First-principles data

Crystal, Symmetry, System, Method, Remark, Result
L12 MnNi3, -, uniaxial [001] strain of +2%, HISS, "doubtful: the run may have ended in a false, metastable or unconverged electronic or spin state", "density of states within about 0.2 eV of the Fermi level 0.335 states/eV per atom; spin polarisation near the Fermi level -32.10 %; energy relative to the unstrained cell -0.146 meV/atom; uniaxial stress, positive in tension 0.741 GPa"
PdPbF6, #166, -, DFT (LDA), -, electron effective mass 0.58 m_e
FrInSe2, #166, -, DFT-r2SCAN, -, static dielectric constant 15.1
ordered ZrTaSi0.5Ge0.5, #74, -, DFT-r2SCAN, -, density 9.696 g/cm³; mean distance to the nearest neighbour 2.750 Å; lattice constant a 5.433 Å; lattice constant b 5.433 Å; lattice constant c 14.97 Å; mean distance from Ge to its 9 nearest neighbours 2.789 Å
Sc2S, #129, -, DFT-r2SCAN, without LO-TO splitting, highest zone-center phonon 348 cm-1
ScRhPtAu, Pmmm, -, DFT-r2SCAN, -, resistivity at 300 K 21.3 μΩ cm
Rh8PdPt, #83, -, DFT-r2SCAN, -, formation energy 0.02 eV/atom
RuIrNi2Si8, #123, -, r2SCAN+SOC, -, density of states within about 0.4 eV of the Fermi level 0.268 states/eV per atom